First-principles data

## SnGe5Te6 (space group Pm), Al substituting for Ge (site 3 of 3), 1 in 10
HSE06 results
computed gap between the highest occupied and lowest unoccupied levels: 0.000 eV